Calculated properties

The band of the bend of OH bonded to Si (the higher in wavenumber of 2 such; 2 modes per cell) at the reacting site after the step O-SiMe3* + Sn(NMe2)4 → O-Sn(NMe2)3* + SiMe3(NMe2) (earlier: SiMe3(NMe2) binds at O-H and loses NMe2 as HNMe2) on α-cristobalite SiO$_{2}$(101) with a single-silanol density of 4.9 nm⁻² (computational cell 1.6 nm² in area) was studied in r2SCAN+rVV10 (remark: the product may have lower forms), where its assigned motion's contribution to the vibrational band equals 70 %.